{"compound": "Pd3Ba on an a-ZrO2 substrate", "method": "r2SCAN with HSE06 band edges", "remark": "a learned potential made the glass; doubtful", "hole Schottky barrier [eV]": 4.02}
{"compound": "Sc3Al on amorphous ZrO2", "method": "r2SCAN with HSE06 band edges", "remark": "a learned potential made the glass; doubtful", "hole Schottky barrier [eV]": 4.35}
{"compound": "Ir3Ba on an a-HfO2 substrate", "method": "r2SCAN with HSE06 band edges", "remark": "a learned potential made the glass; doubtful", "hole Schottky barrier [eV]": 4.10}
{"compound": "a-Ga2O3/4H-SiC stack", "method": "r2SCAN with hybrid band edges", "remark": "a learned potential made the glass", "VBO (hole barrier) [eV]": 2.56, "measured": "the interface of SiC with Ga2O3 (amorphous): valence band offset = 2.8 eV (SiC's edge is the higher, amorphous Ga2O3 with 6H-SiC, by PVD, XPS Kraut method)"}
{"compound": "amorphous In2O3 on GaN", "method": "r2SCAN with hybrid band edges", "remark": "a learned potential made the glass", "VBO (hole barrier) [eV]": 1.08}
{"compound": "tetragonal TiAl (001)/cubic PbSe (100)", "method": "r2SCAN+rVV10 with HSE06 band edges", "remark": "this method failed a lab check: a barrier's change between two metals on one substrate", "hole Schottky barrier [eV]": 0.139}
{"compound": "a-HfO2/GaN stack", "method": "r2SCAN with hybrid band edges", "remark": "a learned potential made the glass", "VBO (hole barrier) [eV]": 1.02, "measured": "the interface of GaN with HfO2: valence band offset = 0.3 eV (in size)"}
{"compound": "Ru3Zr on an a-ZrO2 substrate", "method": "r2SCAN with HSE06 band edges", "remark": "a learned potential made the glass; doubtful", "hole Schottky barrier [eV]": 3.73}
{"compound": "orthorhombic ZrTe5 (021)/cubic InSb (110)", "method": "r2SCAN+rVV10 with HSE06 band edges", "remark": "this method failed a lab check: a barrier's change between two metals on one substrate", "hole Schottky barrier [eV]": 0.477}
{"compound": "Al3Pt on an a-Al2O3 substrate", "method": "r2SCAN with HSE06 band edges", "remark": "a learned potential made the glass; doubtful", "hole Schottky barrier [eV]": 4.68}
{"compound": "monolayer Bi2Te3 supported on HfN (100)", "method": "r2SCAN+rVV10 with HSE06 band edges", "remark": "this method failed a lab check: a barrier's change between two contacts, against spectra", "hole Schottky barrier [eV]": 1.72}
{"compound": "Fe3Tc on amorphous ZrO2", "method": "r2SCAN with HSE06 band edges", "remark": "a learned potential made the glass; doubtful", "hole Schottky barrier [eV]": 3.55}
{"compound": "Pt3Hf on an a-HfSiO4 substrate", "method": "r2SCAN with HSE06 band edges", "remark": "a learned potential made the glass; doubtful", "hole Schottky barrier [eV]": 3.82}
{"compound": "cubic YB6 (110)/cubic PbTe (110)", "method": "r2SCAN+rVV10 with HSE06 band edges", "remark": "this method failed a lab check: a barrier's change between two metals on one substrate", "hole Schottky barrier [eV]": 0.817}
{"compound": "amorphous Al0.8Hf0.2O0.97N0.42 on GaN", "method": "r2SCAN with hybrid band edges", "remark": "a learned potential made the glass", "VBO (hole barrier) [eV]": 0.286}
{"compound": "InTc on amorphous HfO2", "method": "r2SCAN with HSE06 band edges", "remark": "a learned potential made the glass; doubtful", "hole Schottky barrier [eV]": 3.83}
{"compound": "RuW on amorphous Al2O3", "method": "r2SCAN with HSE06 band edges", "remark": "a learned potential made the glass; doubtful", "hole Schottky barrier [eV]": 4.07}
{"compound": "cubic NiAl (111)/rhombohedral CrGeTe3 (0001)", "method": "r2SCAN+rVV10 with HSE06 band edges", "remark": "this method failed a lab check: a barrier's change between two metals on one substrate", "hole Schottky barrier [eV]": 0.435}
{"compound": "Ba3Nb on amorphous HfSiO4", "method": "r2SCAN with HSE06 band edges", "remark": "a learned potential made the glass; doubtful", "hole Schottky barrier [eV]": 5.12}
{"compound": "Rh3Al on an a-HfO2 substrate", "method": "r2SCAN with HSE06 band edges", "remark": "a learned potential made the glass; doubtful", "hole Schottky barrier [eV]": 3.35}
{"compound": "Zr3Hf on an a-ZrO2 substrate", "method": "r2SCAN with HSE06 band edges", "remark": "a learned potential made the glass; doubtful", "hole Schottky barrier [eV]": 4.20}
{"compound": "a-P2O5/GaN stack", "method": "r2SCAN with hybrid band edges", "remark": "a learned potential made the glass", "VBO (hole barrier) [eV]": 0.504}
{"compound": "V3Ni on an a-SiO2 substrate", "method": "r2SCAN with HSE06 band edges", "remark": "a learned potential made the glass; doubtful", "hole Schottky barrier [eV]": 5.12}
{"compound": "a-Y0.9Si0.1O1.55/GaN stack", "method": "r2SCAN with hybrid band edges", "remark": "a learned potential made the glass", "VBO (hole barrier) [eV]": 1.28}